Simulation summary

compound; symmetry; functional; heat of formation [eV atom⁻¹]
Sc₂PbSb; R-3m, #166; r²SCAN; -0.76